First-principles data

orthorhombic Pt3Ni2Al (Cmmm), (010) surface plane, 17.4-Å-thick slab / GGA-PBEsol / mean nearest-neighbour (NN) spacing 2.579 Å / separation of the film's two opposite outermost atomic planes 15.42 Å / shortest interatomic distance d_min 2.553 Å
NiPt (P3m1), (11-20) surface, 8.0 Å film / GGA-PBEsol / mean nearest-neighbour (NN) spacing 2.465 Å / separation of the film's two opposite outermost atomic planes 6.716 Å / shortest interatomic distance d_min 2.333 Å
tetragonal Y3Ni2Zn (P4/mmm), (101) surface plane, 9.7-Å-thick slab / r²SCAN / mean nearest-neighbour (NN) spacing 2.807 Å / separation of the film's two opposite outermost atomic planes 8.535 Å / shortest interatomic distance d_min 2.654 Å
rhombohedral ScMoO2 (R-3m), (11-20) surface plane, 4.5-Å-thick slab / r²SCAN / mean nearest-neighbour (NN) spacing 2.032 Å / separation of the film's two opposite outermost atomic planes 3.068 Å / shortest interatomic distance d_min 1.999 Å
rhombohedral Sr2RhGa (R3m), (11-20) surface plane, 6.4-Å-thick slab / r²SCAN / mean nearest-neighbour (NN) spacing 2.760 Å / separation of the film's two opposite outermost atomic planes 4.396 Å / shortest interatomic distance d_min 2.363 Å
BeSnSb2, (110)-oriented slab, ≈11-Å-thick layer with the outermost Sb substituted by Bi, indices in the ordered crystal's lattice basis / GGA-PBEsol / mean nearest-neighbour (NN) spacing 2.531 Å / separation of the outermost nuclei along the surface normal 9.485 Å / substituent–host nearest-neighbor distance in the film 2.478 Å
AgCu2Al4 (R-3m), (10-11) surface, 12.0 Å film / r²SCAN / mean nearest-neighbour (NN) spacing 2.602 Å / separation of the film's two opposite outermost atomic planes 11.76 Å / shortest interatomic distance d_min 2.427 Å
rhombohedral RbPdF6 (R-3m), (11-20) surface plane, 11.6-Å-thick slab / r²SCAN / mean nearest-neighbour (NN) spacing 2.003 Å / separation of the film's two opposite outermost atomic planes 10.28 Å / shortest interatomic distance d_min 1.869 Å
VRh2, (100)-oriented slab, ca. 10 Å thick, outermost rhodium exchanged for nickel / GGA-PBEsol / mean nearest-neighbour (NN) spacing 2.454 Å / separation of the outermost nuclei along the surface normal 9.218 Å / substituent–host nearest-neighbor distance in the film 2.437 Å
tetragonal Y3Pd2Al (P4/mmm), (110) surface plane, 9.8-Å-thick slab / r²SCAN / mean nearest-neighbour (NN) spacing 2.908 Å / separation of the film's two opposite outermost atomic planes 7.590 Å / shortest interatomic distance d_min 2.802 Å
Ba2ZnIn (Fm-3m), (110) surface, 14.5 Å film / r²SCAN / mean nearest-neighbour (NN) spacing 3.475 Å / separation of the film's two opposite outermost atomic planes 11.93 Å / shortest interatomic distance d_min 3.371 Å
AuGa, (10-10)-oriented slab, ca. 10 Å thick, outermost gallium exchanged for indium / GGA-PBEsol / mean nearest-neighbour (NN) spacing 2.659 Å / separation of the outermost nuclei along the surface normal 9.568 Å / substituent–host nearest-neighbor distance in the film 2.823 Å
monoclinic Co7Ge3 (C2/m), (100) surface plane, 12.0-Å-thick slab / GGA-PBEsol / mean nearest-neighbour (NN) spacing 2.350 Å / separation of the film's two opposite outermost atomic planes 10.84 Å / shortest interatomic distance d_min 2.308 Å
monoclinic InAt3 (C2/m), 2D slab, 1-layer slab / HSE06+D3 / mean nearest-neighbour (NN) spacing 3.018 Å / separation of the outermost nuclei along the surface normal 3.519 Å / lattice parameter a 7.519 Å
Ir2Co2NiAl5 (P2/m), (110) surface, 5.3 Å film / r²SCAN / mean nearest-neighbour (NN) spacing 2.416 Å / separation of the film's two opposite outermost atomic planes 4.549 Å / shortest interatomic distance d_min 2.316 Å
trigonal Ta5Mo (P-3m1), (10-10) surface plane, 12.0-Å-thick slab / r²SCAN / mean nearest-neighbour (NN) spacing 2.748 Å / separation of the film's two opposite outermost atomic planes 10.51 Å / shortest interatomic distance d_min 2.639 Å
tetragonal Ca3Y (P4/nmm), (001) surface plane, 21.5-Å-thick slab / r²SCAN / mean nearest-neighbour (NN) spacing 3.749 Å / separation of the film's two opposite outermost atomic planes 18.44 Å / shortest interatomic distance d_min 3.482 Å
Hf2Co6B, (111) film, about 9 Å thick (on the ordered crystal's own axes), with Fe for the outermost Co / GGA-PBEsol / mean nearest-neighbour (NN) spacing 2.099 Å / separation of the outermost nuclei along the surface normal 6.594 Å / substituent–host nearest-neighbor distance in the film 1.982 Å
tetragonal Mo4Cr5 (I4/mmm), (110) surface plane, 6.3-Å-thick slab / r²SCAN / mean nearest-neighbour (NN) spacing 2.482 Å / separation of the film's two opposite outermost atomic planes 4.103 Å / shortest interatomic distance d_min 2.362 Å
monoclinic Nb8W2Mo (C2/m), (110) surface plane, 8.5-Å-thick slab / GGA-PBEsol / mean nearest-neighbour (NN) spacing 2.657 Å / separation of the film's two opposite outermost atomic planes 7.686 Å / shortest interatomic distance d_min 2.581 Å
tetragonal Zn5S4Te (I-4), (100) surface plane, 13.0-Å-thick slab / HSE / mean nearest-neighbour (NN) spacing 2.295 Å / separation of the film's two opposite outermost atomic planes 12.62 Å / shortest interatomic distance d_min 2.138 Å
tetragonal Hf2TaGe2 (P4/mbm), (100) surface plane, 10.3-Å-thick slab / r²SCAN / mean nearest-neighbour (NN) spacing 2.660 Å / separation of the film's two opposite outermost atomic planes 9.002 Å / shortest interatomic distance d_min 2.571 Å
cubic NiCuAl2 (Fm-3m), (110) surface plane, 8.2-Å-thick slab / r²SCAN / mean nearest-neighbour (NN) spacing 2.473 Å / separation of the film's two opposite outermost atomic planes 6.315 Å / shortest interatomic distance d_min 2.416 Å
monoclinic SnSe (P2_1/m), 2D slab, number of layers: 2 / r2SCAN+rVV10 / mean nearest-neighbour (NN) spacing 2.720 Å / separation of the outermost nuclei along the surface normal 8.721 Å / avg. interlayer spacing 5.761 Å